TiO2 [P42/nmc] by WC -> E_form -3.24 eV/atom [lab value: TiO2 (phase not stated): formation enthalpy = -939.7 kJ/mol (298.15 K)]
ordered Cd0.2Zn0.8S [R3m] by PW91 -> E_form -0.89 eV/atom
AlNbO4 [P-4m2] by WC -> E_form -2.71 eV/atom
BAlN2 [Cm] by MACE-MPA-0 (machine-learned potential) -> E_form -1.01 eV/atom